{"formula": "NaLiAu2F8", "sg": "C2/m, no. 12", "xc": "DFT-r2SCAN", "mean Li–neighbor distance (6 nearest neighbors) [Å]": 2.140, "mean Na–neighbor distance (6 nearest neighbors) [Å]": 2.274}
{"formula": "LiHgI3", "sg": "C2/m, no. 12", "xc": "DFT-r2SCAN", "mean Li–neighbor distance (6 nearest neighbors) [Å]": 3.022}
{"formula": "RbLi2O3", "sg": "Imm2, no. 44", "xc": "DFT-r2SCAN", "mean Li–neighbor distance (6 nearest neighbors) [Å]": 2.097}
{"formula": "NaLi2N9", "sg": "C2/m, no. 12", "xc": "DFT-r2SCAN", "mean Li–neighbor distance (6 nearest neighbors) [Å]": 2.268, "mean Na–neighbor distance (6 nearest neighbors) [Å]": 2.442}
{"formula": "Li2LaScTe4", "sg": "P2/m, no. 10", "xc": "DFT-r2SCAN", "mean Li–neighbor distance (6 nearest neighbors) [Å]": 3.078}